Calculated properties

Pd5Mg (space group #189); DFT-PBEsol; atomic volume: 14.8 Å3/atom
InGaMgO4 (space group R3m), +1.6% biaxial strain in the (0001) plane; DFT-r2SCAN; electron effective mass m*: 0.26 mₑ
InGaAlSb3 (space group Cm); MS-PBEl (remark: doubtful: it includes the strain energy of another functional's geometry); formation energy from the elements: -0.14 eV atom⁻¹
CdRuNi2C (space group #123); DFT-PBEsol; elastic stiffness constant C33: 507.9 GPa; elastic stiffness constant C44: 86.71 GPa; Voigt-Reuss-Hill Poisson ratio ν_VRH: 0.307; longitudinal wave velocity of the polycrystalline aggregate: 6.127 km s⁻¹; polycrystalline shear wave velocity: 3.236 km s⁻¹; θ_D from elastic constants: 472.8 K
CoNi3Cu2 (space group P3m1), +1.2% uniaxial strain along [11-20]; DFT-PBEsol; lattice parameter along the a axis: 2.464 angstrom; cell parameter along the c axis: 12.12 angstrom; ρ_calc: 9.352 g/cm^3; average distance from each atom to its closest neighbor: 2.448 angstrom; min. Co–1NN distance: 2.432 angstrom; longest Co bond length in the first coordination shell: 2.496 angstrom
Ba3GeO4 (space group #123); DFT-HSE06; calculated bandgap: 1.65 eV
chalcopyrite magnesium germanium arsenide, at a pressure of 0.5 GPa; WC; hole eff. mass (directional harmonic avg.): 0.118 mₑ
ordered Rb0.5Na0.5O3 (space group #12); DFT-r2SCAN; ρ_calc: 2.827 g/cm^3; average distance from each atom to its closest neighbor: 1.625 angstrom; lattice parameter along the a axis: 6.811 angstrom; unit-cell parameter b: 5.423 angstrom; cell parameter along the c axis: 6.527 angstrom; cell angle beta (conventional cell): 94.93 degrees
CrTa4NbC6 (space group P2/m); DFT-r2SCAN; lattice parameter along the a axis: 5.420 angstrom; unit-cell parameter b: 3.143 angstrom; cell parameter along the c axis: 7.675 angstrom; ρ_calc: 11.95 g/cm^3; average distance from each atom to its closest neighbor: 2.186 angstrom; cell angle beta (conventional cell): 90.00 degrees
FeCoPdNi (space group P2/m), +1% biaxial strain in the (001) plane; EAM (force field); strain energy E_s: 2.189 meV/atom; mean biaxial stress (tension positive): 2.775 GPa
L12 TiPt3, -3% strain along [110], no Poisson relaxation; DFT-r2SCAN; reflectance R at λ = 589 nm: 61.62 %; refractive index at 589 nm: 5.589; optical constant k at λ = 589 nm: 3.851; refractive index at 193 nm: 1.258; optical constant k at λ = 193 nm: 1.984
Ba6MgZn2In3 (space group Immm); optB88-vdW; near-Fermi-level density of states (DOS, window half-width ≈ 0.4 eV): 0.762 states/eV per atom